Computed values

lithium titanium oxide (Li2Ti4O9) (P-3c1)
functional: HSE06
calculated direct gap Eg^dir: 4.72 eV

intermetallic SrIrIn2 (Cmcm)
functional: r2SCAN
atomic volume: 24.2 Å³/atom

Ga15MoSe40 (P1)
functional: r2SCAN+rVV10
atomic volume: 25.6 Å³/atom

intermetallic Mn5Al (Cmmm)
functional: r2SCAN
mean energy for a set of vacant lattice sites: 1.68 eV

Th7Te12 (P-6)
functional: r2SCAN+rVV10
density: 8.86 g cm⁻³
energy relative to competing phases: -44 meV atom⁻¹
E_coh per atom: 5.38 eV atom⁻¹
total DOS at the Fermi energy: 0.28 per eV per atom

Zr4NiP (P4/nbm)
functional: r2SCAN
mean specific surface energy of the Wulff polyhedron: 1.79 J m-2
ECS flatness: 1.043
degree of elongation of the equilibrium particle shape: 1
sphericity Ψ of the equilibrium particle shape: 0.97
nanoparticle formation energy (size 5 nm): -0.467 eV atom⁻¹

Sr8BeMn3Ge8O4S24 (I-4)
functional: r2SCAN
remark: the magnetic order is undecided
magnetic moment: 0.10 μ_B/atom

aluminum boride (Al23B50) (P-1)
functional: r2SCAN
B0: 195 GPa

scandium oxide (Sc6O5) (C2/m)
functional: RPBE
ΔE_H (RPBE): -0.42 eV

smithsonite (ZnCO3) (R-3c)
functional: the study of doping limits (r2SCAN, against HSE06's band edges)
n-type Fermi-level pinning position below the conduction band edge: 1.73 eV
p-type doping limit above the VBM: 0.73 eV

indium selenide (In2Se5) (C2/m), Ca_In
functional: r2SCAN+rVV10, against HSE06's band edges
position of the defect's donor level below E_CBM: 1.06 eV
acceptor charge transition level referenced to the VBM: 0.48 eV
deepest defect energy level (above the VBM or below the CBM, whichever is closer): 0.48 eV
photon energy ħω_max at the maximum of the defect emission band: 0.98 eV
classical capture barrier height in the configuration coordinate diagram: 1.01 eV

hafnium platinum germanide (HfPtGe) (Pnma)
functional: PBEsol
shear modulus G: 89 GPa
Young's modulus E: 232 GPa

Y5Ge3C (P6_3/mcm)
functional: r2SCAN
formation energy from the elements: -0.86 eV atom⁻¹

rubidium lithium magnesium oxide (RbLiMgO2) (C2/m), NM calculation
functional: r2SCAN
density: 3.45 g cm⁻³
E_coh per atom: 4.04 eV atom⁻¹

lanthanum manganese antimonide (La2MnSb4) (P-4m2), transition: Curie
functional: r2SCAN
energy of the spin-disordered state relative to the magnetically ordered state: 14 meV per spin
retention of local moment size upon spin disordering: 99 %
pressure of the spin-disordered paramagnetic state relative to the magnetically ordered state: 0.0 GPa

intermetallic CsTl4Bi2 (Pnnm)
functional: r2SCAN+rVV10
density: 9.08 g cm⁻³
energy relative to competing phases: 35 meV atom⁻¹
E_coh per atom: 2.34 eV atom⁻¹
total DOS at the Fermi energy: 0.41 per eV per atom

Na2MgSn (P63/mmc)
functional: r2SCAN
magnetic moment: 0.00 μ_B/atom

intermetallic TaMn2Pt9 (P4/mmm)
functional: r2SCAN
formation energy from the elements: -0.62 eV atom⁻¹

Tl2SeO4 (Pnma), (100) surface
functional: r2SCAN
remark: perhaps lowered by a distortion
surface formation energy: 0.13 J m-2

Ni2GaO2(BO3) ludwigite
functional: r2SCAN+U
calculated VBM–CBM gap: 3.28 eV

intermetallic La3Ga4 (Immm), (112)-oriented surface
functional: the study of adsorption in HSE06 (starting from r2SCAN's structures)
Ead of O using HSE06: -1.953 eV

LiMnI3 (R-3)
functional: r2SCAN+rVV10
largest site-resolved magnetic moment: 4.54 μB
magnetisation μ0M: 0.00 T
E(lowest non-FM order) − E(FM): -3.3 meV per magnetic atom

Ti2CS (P6_3/mmc)
functional: r2SCAN
density: 4.66 g cm⁻³
energy relative to competing phases: -55 meV atom⁻¹
E_coh per atom: 6.41 eV atom⁻¹
total DOS at the Fermi energy: 0.24 per eV per atom
lab value: density = 4.6 g/cm³ (polycrystal, spark plasma sintered)

copper indium tin sulfide (CuInSnS4) (Imma)
functional: r2SCAN
formation energy from the elements: -0.59 eV atom⁻¹